Calculated properties

Within r2SCAN+U, Na$_2$LiNpCl$_8$ in P2/m, No. 10 is found to have a Li quadrupolar coupling constant C$_Q$ (absolute value) of 0.311 MHz and a maximum lithium nuclear quadrupole resonance (NQR) frequency of 0.156 MHz. Within r²SCAN, Y2AgZn3Ga4 in P-4m2 is found to have an imaginary dielectric function ε$_2$ (interband only) at 0.5 eV of 47, an imaginary dielectric function ε$_2$ (interband only) at 0.75 eV of 42, an imaginary dielectric function ε$_2$ (interband only) at 1 eV of 32, an imaginary dielectric function ε$_2$ (interband only) at 1.25 eV of 23, an imaginary dielectric function ε$_2$ (interband only) at 1.5 eV of 29 and an imaginary dielectric function ε$_2$ (interband only) at 2 eV of 22.